Simulation summary

Task: estimate the r2SCAN on r2SCAN+rVV10 geometries result for the reaction Si-CH3 + CH3OH → Si-OCH3 + CH4 of one molecule with one Si-CH3 bond in porous OSG low-k dielectric (SiCOH) with Si:CH3 = 3:2 (represented by Si27C18O45H54) (for one representative 1.83 Å Si–C bond, attacked Si coordinated by 3 O and 1 C, leaving C by 3 H and 1 Si, at 110°, 110° and 112° to the breaking bond) (remark: not checked against measurements; the glass is a bond-switching model).
Answer: ΔE(free molecule + empty glass → pre-reaction complex) -0.30 eV

Task: estimate the r2SCAN on r2SCAN+rVV10 geometries result for the reaction Si-C + H2S → Si-SH + H-C of one molecule with one Si-C bond in CH2-bridged OSG (SiCOH) with CH2 at 25% of the bridging sites (modeled as Si32C16O48H32) (for one representative 1.85 Å Si–C bond, attacked Si coordinated by 2 O and 2 C, leaving C by 2 H and 2 Si, at 110°, 110° and 111° to the breaking bond) (remark: not checked against measurements; the glass is a bond-switching model).
Answer: ΔE(free molecule + empty glass → pre-reaction complex) -0.30 eV

Q: What does rev-vdW-DF2 on r2SCAN+rVV10 geometries give for the reaction Si-H + HCl → Si-Cl + H2 of one molecule with one Si-H bond in amorphous Si:H at 10 at.% H concentration (cell composition H12Si108) (one 1.5 Å Si–H bond chosen for a low-energy product, attacked Si bonded to 1 H and 3 Si, leaving H bonded to 1 Si) (remark: not checked against measurements; a learned potential made the glass; some cells of the glass have a lower form)?
A: The ΔE(free molecule + empty glass → pre-reaction complex) is 0.15 eV.

Task: estimate the r2SCAN+rVV10 result for the reaction Sn-O + H2O → Sn-OH + H-O of one molecule with one Sn-O bond in SnO2 with an amorphous structure (local geometry of one site selected for a low transition state: Sn–O 1.93 Å, Sn–O–Sn 128°, 5 O nearest neighbours at the attacked Sn, 2 Sn at the leaving O) (remark: not checked against measurements; a learned potential made the glass; the search is unsure in glasses with a metal).
Answer: ΔE(free molecule + empty glass → pre-reaction complex) -0.56 eV

Task: estimate the r2SCAN+rVV10 result for the reaction Si-N + CH3OH → Si-OCH3 + H-N of one molecule with one Si-N bond in amorphous Si2N2O (at one 1.74 Å bond picked for a low product, with the attacked Si bonded to 1 O and 3 N, and the leaving N to 3 Si at angles of 115° and 121° to the bond) (remark: not checked against measurements; a learned potential made the glass; other bonds change too).
Answer: ΔE(free molecule + empty glass → pre-reaction complex) -0.12 eV

Task: estimate the r2SCAN on r2SCAN+rVV10 geometries result for the reaction Si-O + NH3 → Si-NH2 + H-O of one molecule with one Si-O bond in ZrSiO4 with an amorphous structure (at a typical Si–O–Si linkage of 120°, breaking bond 1.64 Å, target Si bonded to 4 O, leaving O to 2 Si) (remark: not checked against measurements; a learned potential made the glass; other bonds change too; the search is unsure in glasses with a metal).
Answer: ΔE(free molecule + empty glass → pre-reaction complex) -0.30 eV

Task: estimate the r2SCAN+rVV10 result for the reaction Si-Si + H2 → Si-H + H-Si of one molecule with one Si-Si bond in Si-rich a-SiN:H with 13 at.% H (Si52N56H16 model) (one bond of length 2.37 Å picked for a low product, attacked Si linked to 3 N and 1 Si, leaving Si linked to 3 N and 1 Si making 98°, 98° and 117° with the bond) (remark: not checked against measurements; the glass is a bond-switching model).
Answer: ΔE(free molecule + empty glass → pre-reaction complex) -0.07 eV

Task: estimate the rev-vdW-DF2 on r2SCAN+rVV10 geometries result for the reaction P=O + HCl → P(Cl)-OH of one molecule with one P=O bond in phosphosilicate glass with one P to eight Si (modelled as Si32P4O74) (at one 1.45 Å bond picked as typical, with the attacked P bonded to O at 1.45, O at 1.55, O at 1.55 and O at 1.59 Å, and the double bond's O to 1 P) (remark: not checked against measurements; the glass is a bond-switching model).
Answer: ΔE(free molecule + empty glass → pre-reaction complex) -0.21 eV

Task: estimate the rev-vdW-DF2 on r2SCAN+rVV10 geometries result for the reaction C=C + HBr → C(Br)-CH of one molecule with one C=C bond in amorphous hydrogenated carbon (a-C:H) containing 36 at.% hydrogen (C96H54 model) (representative 1.32 Å C=C bond, attacked C with 3 C neighbours, partner C with 3 C neighbours at 116° and 126° to the double bond) (remark: not checked against measurements; the glass is a bond-switching model).
Answer: ΔE(free molecule + empty glass → pre-reaction complex) -0.34 eV

Q: What does r2SCAN+rVV10 give for the reaction Si-O + HCl → Si-Cl + H-O of one molecule with one Si-O bond in BSG (Si30B8O72, B:Si = 4:15) (single site chosen for low TS energy, bond length: 1.62 Å, attacked Si coordination: 4 O, leaving O coordination: 1 B + 1 Si, bond angle at that O: 136°) (remark: not checked against measurements; the glass is a bond-switching model)?
A: The ΔE(free molecule + empty glass → pre-reaction complex) is -0.34 eV.

Q: What does PBE0-D3(BJ) on r2SCAN+rVV10 geometries give for the reaction Si-O + HBr → Si-Br + H-O of one molecule with one Si-O bond in bond-switch-generated a-SiO2 of normal density (local geometry of one site selected for a low transition state: Si–O 1.64 Å, Si–O–Si 113°, 4 O nearest neighbours at the attacked Si, 2 Si at the leaving O) (remark: not checked against measurements; the glass is a bond-switching model)?
A: The ΔE(free molecule + empty glass → pre-reaction complex) is -0.26 eV.

Task: estimate the r2SCAN on r2SCAN+rVV10 geometries result for the reaction Ge-S + H2 → Ge-H + H-S of one molecule with one Ge-S bond in amorphous GeS2 (at one 2.14 Å bond picked for a low product, with the attacked Ge bonded to 3 S, and the leaving S to 2 Ge at an angle of 104° to the bond) (remark: not checked against measurements; a learned potential made the glass).
Answer: ΔE(free molecule + empty glass → pre-reaction complex) -0.01 eV

Task: estimate the r2SCAN on r2SCAN+rVV10 geometries result for the reaction Si-C + H2S → Si-SH + H-C of one molecule with one Si-C bond in amorphous SiOCN (hydrogen content 11 at.%, cell composition Si40O40N18C10H14) (single reactive Si–C bond (2.03 Å, chosen for low TS energy), attacked Si coordinated to 1 O, 1 N and 2 C, leaving C coordinated to 4 Si, making 99°, 115° and 116° with the bond) (remark: not checked against measurements; the glass is a bond-switching model).
Answer: ΔE(free molecule + empty glass → pre-reaction complex) -0.25 eV

Q: What does r2SCAN on r2SCAN+rVV10 geometries give for the reaction Si-H + HBr → Si-Br + H2 of one molecule with one Si-H bond in hydrogenated amorphous SiC with 42 atomic percent hydrogen (simulated as Si40C44H60) (single representative site, d(Si–H) = 1.48 Å, attacked Si coordination: 1 H + 3 C, leaving H coordination: 1 Si) (remark: not checked against measurements; the glass is a bond-switching model)?
A: The ΔE(free molecule + empty glass → pre-reaction complex) is 0.87 eV.

Q: What does PBE0-D3(BJ) on r2SCAN+rVV10 geometries give for the reaction Ti-O + NH3 → Ti-NH2 + H-O of one molecule with one Ti-O bond in TiSi2O6 with an amorphous structure (at a typical Ti–O–Ti linkage of 120°, breaking bond 1.79 Å, target Ti bonded to 5 O, leaving O to 2 Ti) (remark: not checked against measurements; a learned potential made the glass; other bonds change too; the search is unsure in glasses with a metal)?
A: The ΔE(free molecule + empty glass → pre-reaction complex) is -0.51 eV.

Task: estimate the rev-vdW-DF2 on r2SCAN+rVV10 geometries result for the reaction Si-O + NH3 → Si-NH2 + H-O of one molecule with one Si-O bond in Zn2SiO4 with an amorphous structure (at one 1.65 Å bond selected for low product energy, attacked Si coordinated by 4 O, leaving O by 1 Si and 2 Zn, its other bonds at 119° and 123° to the breaking bond) (remark: not checked against measurements; a learned potential made the glass; other bonds change too; the search is unsure in glasses with a metal).
Answer: ΔE(free molecule + empty glass → pre-reaction complex) 1.50 eV

Q: What does r2SCAN+rVV10 give for the reaction Te-O + H2O → Te-OH + H-O of one molecule with one Te-O bond in TeO2 with an amorphous structure (at a typical Te–O–Te linkage of 119°, breaking bond 2.02 Å, target Te bonded to 4 O, leaving O to 2 Te) (remark: not checked against measurements; a learned potential made the glass)?
A: The ΔE(free molecule + empty glass → pre-reaction complex) is 0.04 eV.

Q: What does r2SCAN+rVV10 give for the reaction Sn-O + NH3 → Sn-NH2 + H-O of one molecule with one Sn-O bond in ZnSnO3 with an amorphous structure (one typical reaction site, bond length 2.03 Å, first shell of the attacked Sn: 6 O, of the leaving O: 1 Zn and 2 Sn at 106° and 128° to the bond) (remark: not checked against measurements; a learned potential made the glass; other bonds change too; the search is unsure in glasses with a metal; the energy may include a settling of the glass)?
A: The ΔE(free molecule + empty glass → pre-reaction complex) is 1.26 eV.

Q: What does r2SCAN+rVV10 give for the reaction W-O + HCl → W-Cl + H-O of one molecule with one W-O bond in WO3 with an amorphous structure (at a typical W–O–W linkage of 124°, breaking bond 1.81 Å, target W bonded to 4 O, leaving O to 2 W) (remark: not checked against measurements; a learned potential made the glass; its cells are open ones, with large voids; the search is unsure in glasses with a metal)?
A: The ΔE(free molecule + empty glass → pre-reaction complex) is -0.53 eV.

Q: What does r2SCAN+rVV10 give for the reaction Ge-O + HCl → Ge-Cl + H-O of one molecule with one Ge-O bond in amorphous GeO2 (at one 1.74 Å bond picked for a low product, with the attacked Ge bonded to 4 O, and the leaving O to 2 Ge at an angle of 136° to the bond) (remark: not checked against measurements; a learned potential made the glass)?
A: The ΔE(free molecule + empty glass → pre-reaction complex) is -0.48 eV.

Q: What does r2SCAN+rVV10 give for the reaction Ge-Ge + CH3OH → Ge-OCH3 + H-Ge of one molecule with one Ge-Ge bond in amorphous GeSe (at one 2.72 Å bond picked as typical, with the attacked Ge bonded to 2 Se and 1 Ge, and the leaving Ge to 2 Se and 2 Ge at angles of 114°, 115° and 127° to the bond) (remark: not checked against measurements; a learned potential made the glass; includes a lasting rearrangement of the glass)?
A: The ΔE(free molecule + empty glass → pre-reaction complex) is 0.55 eV.

Q: What does rev-vdW-DF2 on r2SCAN+rVV10 geometries give for the reaction Ge-Se + HCl → Ge-Cl + H-Se of one molecule with one Ge-Se bond in amorphous GeSe2 (at one 2.5 Å bond picked for a low transition state, with the attacked Ge bonded to 3 Se, and the leaving Se to 2 Ge at an angle of 93° to the bond) (remark: not checked against measurements; a learned potential made the glass)?
A: The ΔE(free molecule + empty glass → pre-reaction complex) is -0.43 eV.

Task: estimate the r2SCAN on r2SCAN+rVV10 geometries result for the reaction In-O + H2 → In-H + H-O of one molecule with one In-O bond in InGaZnO4 with an amorphous structure (one representative 2.18 Å In–O bond, attacked In bonded to 5 O, leaving O bonded to 1 Ga, 1 Zn and 1 In at 114° and 126° to the bond) (remark: not checked against measurements; a learned potential made the glass; the search is unsure in glasses with a metal).
Answer: ΔE(free molecule + empty glass → pre-reaction complex) 1.27 eV